According to PBE, trigonal Cs₂PtC₂ (P3̄m1, no. 164) (+1.5% uniaxial strain along [0001]) (remark: doubtful) has a directional harmonic mean hole mass ⟨1/mh*⟩⁻¹ of 0.450 mₑ. According to TPSS, monoclinic MgCd₂ZnSe₄ (Cm, no. 8) has a directional harmonic mean hole mass ⟨1/mh*⟩⁻¹ of 0.298 mₑ. According to WC, tetragonal Ba₂GaTaO₆ (P4/mmm, no. 123) has a directional harmonic mean hole mass ⟨1/mh*⟩⁻¹ of 1.374 mₑ. According to PBEsol, tetragonal Ba₆SiGeO₁₀ (I4̄2m, no. 121) (+1% biaxial strain in the (110) plane) (remark: doubtful) has a directional harmonic mean hole mass ⟨1/mh*⟩⁻¹ of 1.161 mₑ. According to PBE+D3(BJ), monoclinic Sn₃GeS₈ (P2/m, no. 10) (on the lattice of Sn3GeSe8) has a directional harmonic mean hole mass ⟨1/mh*⟩⁻¹ of 0.460 mₑ. According to PBEsol, tetragonal Hf₂Zr₃O₁₀ (I4/mmm, no. 139) (+1% biaxial strain in the (001) plane) has a directional harmonic mean hole mass ⟨1/mh*⟩⁻¹ of 0.698 mₑ, a strain-induced change in total energy of 3.873 meV per atom and a direction-averaged in-plane stress σip (positive for tension) of 6.125 GPa. According to GFN1-xTB (tight binding), hexagonal WMoS₂Se₂ (P6̄m2, no. 187) (-0.5% uniaxial strain along [1-100]) (remark: doubtful: it relaxed to a cell whose proportions differ from the given one's by over 8%) has a directional harmonic mean hole mass ⟨1/mh*⟩⁻¹ of 1.089 mₑ, a strain-induced change in total energy of 0.236 meV per atom and a uniaxial stress (tension positive) of -0.823 GPa. According to r²SCAN, rhombohedral SnSi₆C₇ (R3m, no. 160) (-2% biaxial strain in the (0001) plane) has a directional harmonic mean hole mass ⟨1/mh*⟩⁻¹ of 0.599 mₑ, a strain-induced change in total energy of 16.17 meV per atom and a direction-averaged in-plane stress σip (positive for tension) of -12.00 GPa.